First-principles data

| formula | symmetry | case | lab value | theory | result |
|---|---|---|---|---|---|
| Mg5CuO6 | C2/m, #12 | - | - | HSE06 hybrid DFT | phonon mean-free-path at a normalised accumulated thermal conductivity of 0.5 at 300 K (Peierls–Boltzmann equation, HSE06) 51.9 nm; fractional four-phonon scattering rate Γ4/Γ_tot of heat-carrying phonons at 300 K from the HSE06 Boltzmann transport equation (BTE) 7.2 % |
| layered perovskite MoSr2O4 | I4/mmm, #139 | - | - | r2SCAN meta-GGA | second-largest principal plasma energy ħω_p as a fraction of the largest 0.13; solar absorptivity of a planar surface 66 %; visible light transmittance of a film 10 nm thick 80 %; plasmonic quality factor −ε1/ε2 at 633 nm 0.00; optical reflectance for 633 nm light 26 %; mean imaginary relative permittivity ε″ due to interband transitions in the 800–2500 nm range 2.1 |
| IrBiBa2O6 | C2/m, #12 | - | - | r2SCAN meta-GGA | enthalpy of formation -1.9 eV atom⁻¹ |
| chalcopyrite BeGeP2 | - | temperature: 300 | - | DFT (PBEsol) | phonon thermal conductivity κph in the best heat-conducting direction at 300 K (Boltzmann transport, PBEsol functional) 58.10 W m-1 K-1; average lattice thermal conductivity of the isotopically pure crystal at 300 K (BTE, PBEsol) 67.79 W m-1 K-1; τ_4ph⁻¹/τ_tot⁻¹ of heat-carrying modes (300 K, BTE, PBEsol) 6.2 %; PBEsol BTE phonon MFP at 50% thermal conductivity accumulation at 300 K 470.1 nm; phonon thermal conductivity in the a direction at 300 K from the BTE with PBEsol force constants 56.97 W m-1 K-1; lattice thermal conductivity along the b axis at 300 K from the Boltzmann transport equation with PBEsol 56.97 W m-1 K-1 |
| NaLi2BaYCd2Sb4 | P21/m | (001) surface | - | r2SCAN meta-GGA | γ_surf 0.4 J/m2 |
| ZnTa2O6 | P42/mnm | - | ZnTa2O6 (Pbcn): static permittivity 38 (ceramic, at microwave frequency) | r2SCANh | εs 38 |
| MgSr3BaRbSbTe4 | P4/nmm, #129 | - | - | r2SCAN meta-GGA | Debye-averaged speed of sound 2.11 km s⁻¹; max. P-wave velocity VP over all directions 4.00 km s⁻¹; minimum sound velocity over all directions 1.59 km s⁻¹; polycrystalline acoustic impedance 14.7 MRayl; minimum lattice thermal conductivity at 300 K (Cahill model) 0.34 W m-1 K-1 |
| KNaAuSb | Pmmn | (010) surface | - | r2SCAN+rVV10 | γ_surf 0.3 J/m2 |
| MnLa2BaTeS4 | I4/mcm, #140 | - | - | r2SCAN meta-GGA | magnetization M 0.0 μB/atom |
| antiperovskite Ca3SnO | Pm-3m | - | - | r2SCAN meta-GGA | incompressibility 60 GPa |
| PbFrF3 (11-20) surface | R3m, #160 | - | - | r2SCAN+rVV10 | γ_surf 0.2 J/m2 |
| AlBeMgAgTe4 (121) surface | I-4, #82 | - | - | r2SCAN meta-GGA | γ_surf 0.4 J/m2 |
| GaMg2SbN4 | Pc, #7 | - | - | r2SCAN meta-GGA | shear elastic modulus 75 GPa; modulus of elasticity in tension 192 GPa |
| BiNaO2 | C2/c, #15 | - | - | HSE06 hybrid DFT | calculated direct gap Eg^dir 2.00 eV |
| Na3SrFe2P3O12 | R-3c, #167 | - | - | r2SCAN+U | maximum on-site magnetic moment 3.46 μB; magnetisation μ0M 0.00 T; energy gain of the FM state over the most stable alternative spin configuration -4.3 meV per magnetic atom |
| LaNiN | P42/mmc | - | - | r2SCAN meta-GGA | incompressibility 132 GPa |